Simulation summary

At the DFT-PBEsol level, Hf6NiGe2 [P-62m] shows a bulk modulus of 140 GPa.